| Compound | Space group | Theory | Result |
|---|---|---|---|
| trigonal Nb₃C₂ | P-3m1 | r²SCAN | mean Bader effective charge QB of Nb 1.24 e; mean Bader effective charge QB of C -1.86 e |
| PbFePtO6 | P-3 | r²SCAN | atomic volume 12 Å³/atom |
| Ba6SnGe2 | Immm | r²SCAN | E_above_hull 72 meV atom⁻¹; cohesive energy 3.19 eV atom⁻¹; ρ 4.76 g/cc; energy of formation including the spin-orbit interaction -0.612 eV atom⁻¹ |
| monoclinic TlPb₂YBr₈ | P2/m | r2SCAN+rVV10 | enthalpy of formation -1.3 eV atom⁻¹ |
| trigonal Cs₃Ag₂InF₉ | P-3m1 | r²SCAN | mean combined spin moment of each Ag atom and the polarization it induces 0.50 μ_B |
| hexagonal MnAu₃ | P6₃/mmc | r²SCAN | Mn 3d orbital occupancy per atom 5.4; EF-referenced center of mass of the occupied Mn 3d partial DOS -3.66 eV; Au 5d orbital occupancy per atom 9.7; EF-referenced center of mass of the occupied Au 5d partial DOS -4.70 eV |
| hexagonal MgPt₂B | P6₂22 | r²SCAN | theoretical VBM–CBM gap 0.0 eV |
| orthorhombic TiPd₃Al | Cmcm | r²SCAN | nearest-neighbour bond length d(Pd–Al) 2.57 angstrom; nearest-neighbour bond length d(Ti–Pd) 2.58 angstrom |